Calculated properties

crystal	system	theory	WF [eV]
intermetallic W2Mo5	thin film exposing the (001) face, about 10 Å thick ({411} on the underlying cubic axes), with Ta for the outermost Mo	optB88-vdW	3.86